DFT results

Task: estimate the HSE06 result for pyrochlore In₂Si₂O₇.
Answer: electronic permittivity 3.76, refractive index 1.94, birefringence 0.000, reflectance below the gap 0.102 and electronic polarisability 12.0 Å³ per formula unit

Q: What does r2SCAN give for Si₅O₂₅P₆ [R3̄, No. 148]?
A: The thermal pressure at 300 K (a) is 1.1 MPa/K, the thermal pressure at 300 K (b) is 1.1 MPa/K and the thermal pressure at 300 K (c) is 0.46 MPa/K.